Computed values

Formula & Space group & Method & Remark & Formation energy [eV per atom] & measured \\
\hline
tetragonal NiCu$_2$Zn$_3$ & P4/mmm & optB88-vdW & - & -0.1 & - \\
Pb5SSe2Te2 & I4mm & LDA+SOC & - & -0.4 & - \\
monoclinic ScCuSnS$_3$ & P2$_1$/m & DFT (PBEsol) & - & -1.1 & - \\
monoclinic ZrTi$_2$SSe$_5$ & Cm & PET-OMAD-S (machine-learned potential) & doubtful: it includes the strain energy of another functional's geometry & -1.2 & - \\
HfTaB4 & Immm & hybrid DFT (HSE06) & - & -0.9 & - \\
cubic SrCl$_2$ & - & DFT (r2SCAN) & - & -2.8 & formation enthalpy = -828.4 kJ/mol, or -2.862 eV/atom (298 K) \\
monoclinic Zn$_4$VPN$_6$ & Cm & MACE-MPA-0 (machine-learned potential) & - & -0.4 & - \\
tetragonal Rh$_2$ZnSi & P4/mmm & AM05 & - & -0.7 & - \\
Sc4NbTe4 & C2/m & vdW-DF-cx & doubtful: it includes the strain energy of another functional's geometry & -0.9 & - \\
monoclinic Pt$_2$Ag$_5$ & C2/m & AM05 & doubtful: it includes the strain energy of another functional's geometry & 0.0 & - \\
monoclinic Ag$_2$CdSnSTe$_3$ & Cm & PET-OMat-S (machine-learned potential) & - & -0.3 & - \\
BaRh2GaAs & I4mm & SevenNet-0 (machine-learned potential) & - & -0.8 & - \\
triclinic Ag$_2$TlGaSSe$_3$ & P1 & r²SCAN-L & - & -0.4 & - \\
tetragonal ordered Sr$_{0.5}$Ca$_{1.5}$Zn & P4/mmm & hybrid DFT (HSE06) & doubtful: it includes the strain energy of another functional's geometry & -0.1 & - \\
rhombohedral Bi$_4$Se$_3$ & R$\bar{3}$m & rVV10 & - & -0.3 & - \\
Heusler TiPd$_2$Sn & Fm$\bar{3}$m & DFT (r2SCAN) & - & -0.6 & - \\